compound, space group, functional, computed minimum direct energy gap [eV]
LiCu2SbSe4, I-42m, r2SCANh, 0.748